{"formula": "Sn2SiGe3", "sg": "P3m1", "case": "+1% biaxial strain in the (0001) plane", "xc": "LDA", "average DOS within approximately ±0.2 eV of the Fermi level [states/eV per atom]": 0.035, "energy relative to the unstrained structure [meV atom⁻¹]": 2.244, "average in-plane stress (σxx + σyy)/2 (tensile > 0) [GPa]": 1.421}
{"formula": "rhombohedral ordered Cd0.5Zn0.5Te", "sg": "#166", "case": "fixed PbZnTe2 cell", "xc": "PBEsol", "average DOS within approximately ±0.2 eV of the Fermi level [states/eV per atom]": 0.510, "⟨vF⟩ [10⁵ m/s]": 5.174}
{"formula": "orthorhombic ordered Hf0.25Ti0.75Si", "sg": "#47", "case": "+2% uniaxial deformation along [010]", "xc": "PBEsol", "average DOS within approximately ±0.2 eV of the Fermi level [states/eV per atom]": 0.578, "energy relative to the unstrained structure [meV atom⁻¹]": 1.552, "uniaxial stress (tension positive) [GPa]": 1.559}
{"formula": "cubic LaZn", "sg": "#221", "xc": "PBEsol", "average DOS within approximately ±0.2 eV of the Fermi level [states/eV per atom]": 1.009, "⟨vF⟩ [10⁵ m/s]": 4.271}
{"formula": "rock-salt scandium nitride", "sg": "#225", "xc": "PBEsol", "average DOS within approximately ±0.2 eV of the Fermi level [states/eV per atom]": 0.030, "VRH shear modulus G [GPa]": 167.8, "Young's modulus E in the Hill approximation [GPa]": 398.4, "elastic tensor component C11 [GPa]": 428.1, "elastic tensor component C12 [GPa]": 104.7, "elastic tensor component C44 [GPa]": 171.9}
{"formula": "tetragonal antimony tetroxide (SbO2)", "sg": "#136", "xc": "rVV10", "average DOS within approximately ±0.2 eV of the Fermi level [states/eV per atom]": 0.323}
{"formula": "rhombohedral In4P2NSb", "sg": "#160", "case": "(0001) in-plane biaxial strain of +1%", "xc": "r2SCAN", "average DOS within approximately ±0.2 eV of the Fermi level [states/eV per atom]": 0.102, "energy relative to the unstrained structure [meV atom⁻¹]": 1.628, "average in-plane stress (σxx + σyy)/2 (tensile > 0) [GPa]": 1.172}
{"formula": "FeNiB2", "sg": "Amm2", "case": "-2.4% uniaxial strain along [010]", "xc": "PBE", "average DOS within approximately ±0.2 eV of the Fermi level [states/eV per atom]": 0.413, "⟨vF⟩ [10⁵ m/s]": 3.159, "spin polarization P close to the Fermi level [%]": 11.76, "largest atomic spin magnetic moment [Bohr magnetons]": 0.939}
{"formula": "SrNbO3", "sg": "P4/mbm", "case": "+1.6% uniaxial strain along [001]", "xc": "PBEsol", "average DOS within approximately ±0.2 eV of the Fermi level [states/eV per atom]": 0.253}
{"formula": "hexagonal osmium (Os)", "sg": "#194", "case": "at 7.5 GPa", "xc": "LDA", "average DOS within approximately ±0.2 eV of the Fermi level [states/eV per atom]": 0.580, "⟨vF⟩ [10⁵ m/s]": 8.129}
{"formula": "Pt3Ni3Ge2Si", "sg": "Pm", "xc": "r2SCAN", "average DOS within approximately ±0.2 eV of the Fermi level [states/eV per atom]": 0.244}
{"formula": "monoclinic MnFePd3Ni3", "sg": "#10", "xc": "WC", "average DOS within approximately ±0.2 eV of the Fermi level [states/eV per atom]": 0.692, "spin polarization P close to the Fermi level [%]": -42.67, "largest atomic spin magnetic moment [Bohr magnetons]": 3.458}
{"formula": "Cu3In", "sg": "P-3m1", "case": "at 2 GPa", "xc": "LDA", "average DOS within approximately ±0.2 eV of the Fermi level [states/eV per atom]": 0.304, "⟨vF⟩ [10⁵ m/s]": 8.474}
{"formula": "WGeSi", "sg": "I4mm", "xc": "RPBE+SOC", "average DOS within approximately ±0.2 eV of the Fermi level [states/eV per atom]": 0.168, "⟨vF⟩ [10⁵ m/s]": 4.633}
{"formula": "CoPt2NiSi4", "sg": "Pm", "case": "+0.5% biaxial strain in the (001) plane", "xc": "PBE", "average DOS within approximately ±0.2 eV of the Fermi level [states/eV per atom]": 0.268, "energy relative to the unstrained structure [meV atom⁻¹]": 0.622, "average in-plane stress (σxx + σyy)/2 (tensile > 0) [GPa]": 1.502}
{"formula": "Sr2RuTaO6", "sg": "P4/mmm", "case": "+2.25% uniaxial strain along [110]", "xc": "LDA", "average DOS within approximately ±0.2 eV of the Fermi level [states/eV per atom]": 0.357, "spin polarization P close to the Fermi level [%]": -13.77, "largest atomic spin magnetic moment [Bohr magnetons]": 0.601}